Calculations on Sr2Cr3O8 in P-1 with r2SCAN+U yield a mean vibrational wavenumber of the Sr sublattice of 147 cm^-1, a mean vibrational wavenumber of the Cr sublattice of 323 cm^-1 and a mean vibrational wavenumber of the O sublattice of 439 cm^-1.